Calculated properties

KCuC2 in P4/mmm, tetragonal; GGA-PBEsol; electron effective mass m* 0.53 m_e
Cu4P in I4/m, tetragonal, keeping the Cu4As lattice; r2SCAN meta-GGA; density of electronic states g(E) within roughly 0.2 eV on either side of the Fermi level 0.309 states/eV per atom
MgZrRhAl in F-43m, cubic; TASK; reciprocal of the direction-averaged inverse hole effective mass 0.784 m_e
HgYAuGa in F-43m, cubic, keeping the MgYAuGa lattice; GGA-PBEsol; lowest optical phonon frequency at Γ (imaginary shown as negative) 89.64 cm^-1
WRuCoPt in Pmmm, orthorhombic, keeping the WRuCoNi lattice; HSE06 hybrid DFT; magnetic moment per atom 0.41 μ_B/atom
Cd5ZnS4Se2 in Pmm2, orthorhombic; SevenNet-0 (machine-learned potential); G_VRH 14.17 GPa; polycrystalline Young's modulus (Hill) 38.89 GPa; Poisson's ratio from the Hill-averaged bulk and shear moduli 0.373; longitudinal acoustic velocity (polycrystalline average) 3.812 km s⁻¹; transverse elastic wave velocity in the polycrystal 1.716 km s⁻¹; θD from the mean sound velocity 193.8 K
hcp cobalt in P63/mmc, hexagonal, uniaxially strained by +2% along [1-100], zero transverse strain; PBEsol+DMFT; largest persistent d-electron local moment in the paramagnet 0.683 μB; largest instantaneous d-shell magnetic moment 1.597 μB; mass enhancement m*/m 2.073
K4IClBr2 in I-4, tetragonal; GGA-PBEsol (remark: doubtful); reciprocal of the direction-averaged inverse hole effective mass 8.156 m_e
strontium hexafluorogermanate in R-3, rhombohedral; GGA-PBEsol (remark: without LO-TO splitting); ω_max(Γ) 619 cm^-1
LiCu2BiS4 in I-42m, tetragonal; SevenNet-0 (machine-learned potential); lowest optical phonon frequency at Γ (imaginary shown as negative) 54.13 cm^-1
Sr5MgO6 in C2/m, monoclinic; r2SCAN meta-GGA; volume 15.9 Å³ per atom
Cu3Sc3SiSe8 in P-4, tetragonal; HSE06 hybrid DFT; formation energy -1.04 eV per atom